Simulation summary

## CuAlTe2, 2D slab, ΔL/L_0 = +6% along the in-plane direction orthogonal to a shortest lattice vector, other dimensions clamped
DFT (PBEsol) results
theoretical minimum vertical band gap: 0.462 eV